First-principles data

[a learned potential, on slabs that it relaxed and DFT didn't] Bi1 Ca1 Cl1 O2 (space group P2_1/m, #11): mean surface energy of the equilibrium shape, from slabs that a learned potential relaxed and DFT didn't = 0.54 J/m², share of the equilibrium shape on its main form of face, from slabs that a learned potential relaxed and DFT didn't = 29 %, flatness of the equilibrium shape, from slabs that a learned potential relaxed and DFT didn't = 1.63, elongation of the equilibrium shape, from slabs that a learned potential relaxed and DFT didn't = 1.174, sphericity of the equilibrium shape, from slabs that a learned potential relaxed and DFT didn't = 0.85
[r²SCAN] F1 O1 Ti1 (space group P4/mmm, #123): formation energy = -3.40 eV/atom